Calculated properties

According to DFT (r2SCAN), Li3NiSi in R3m, no. 160 has a density of 2.79 g/cm³, an energy above competing phases of 15 meV/atom, a cohesive energy of 3.11 eV/atom and a states at Fermi level of 0.21 per eV per atom.

According to r2SCAN+rVV10, Ti2MoHg in Fm-3m, no. 225 has a density of 9.79 g/cm³, an energy above competing phases of 125 meV/atom, a cohesive energy of 4.22 eV/atom and a states at Fermi level of 0.82 per eV per atom.

At the r2SCAN+rVV10 level, SnTe2 in I4/mcm, no. 140 shows a density of 6.58 g/cm³, an energy above competing phases of 90 meV/atom, a cohesive energy of 2.93 eV/atom and a states at Fermi level of 0.07 per eV per atom.

At the DFT (r2SCAN) level, Li5Pt2P2 in R-3m, no. 166 shows a density of 6.51 g/cm³, an energy above competing phases of 18 meV/atom, a cohesive energy of 3.67 eV/atom and a states at Fermi level of 0.13 per eV per atom.

According to r2SCAN+rVV10, Mg2GePCl5 in P3m1, no. 156 has a density of 2.66 g/cm³, an energy above competing phases of 16 meV/atom and a cohesive energy of 3.62 eV/atom.

At the DFT (r2SCAN) level, ZnTiN2 in P-4m2, no. 115 shows a density of 4.92 g/cm³, an energy above competing phases of 22 meV/atom and a cohesive energy of 4.98 eV/atom.

According to DFT (r2SCAN), RaSi in Cmcm, no. 63 has a density of 6.20 g/cm³, an energy above competing phases of 4 meV/atom, a cohesive energy of 3.41 eV/atom and a states at Fermi level of 0.26 per eV per atom.

According to r2SCAN+rVV10, AgSn5As3P in R3m, no. 160 has a density of 6.86 g/cm³, an energy above competing phases of 49 meV/atom, a cohesive energy of 3.33 eV/atom and a states at Fermi level of 0.35 per eV per atom.

At the r2SCAN+rVV10 level, WSeBr4 in Cc, no. 9 shows a density of 5.31 g/cm³, an energy above competing phases of 16 meV/atom and a cohesive energy of 3.35 eV/atom.

At the r2SCAN+D4 level, Cu4O(SO4) in I-4, no. 82 shows a density of 5.05 g/cm³.

In experiments on GaAs (F-43m), the density is 5.32 g/cm³ (semi-insulating) and the cohesive energy is 146 kcal/mol (ZnS type, atomization enthalpy at 298 K, thermochemical cycle). According to r2SCAN+rVV10, zinc-blende GaAs in F-43m has a density of 5.34 g/cm³ and a cohesive energy of 3.49 eV/atom.

At the DFT (r2SCAN) level, BaB2S4 in P4/nbm, no. 125 shows a density of 3.16 g/cm³, an energy above competing phases of 30 meV/atom and a cohesive energy of 4.87 eV/atom.

According to r2SCAN+rVV10, Rb2Hg3PbBi4 in P4mm, no. 99 has a density of 8.91 g/cm³, a cohesive energy of 1.89 eV/atom and a states at Fermi level of 0.327 per eV per atom.

According to DFT (r2SCAN), CsHfReO6 in Imma, no. 74 has a density of 6.76 g/cm³, an energy above competing phases of 147 meV/atom and a cohesive energy of 6.01 eV/atom.

At the r2SCAN+rVV10 level, CsZnPSe4 in I222 shows a density of 3.97 g/cm³, an energy above competing phases of 49 meV/atom and a cohesive energy of 3.09 eV/atom.

At the r2SCAN+rVV10 level, Na2IrC in P-3m1, no. 164 shows a density of 5.72 g/cm³, a cohesive energy of 4.11 eV/atom and a states at Fermi level of 0.379 per eV per atom.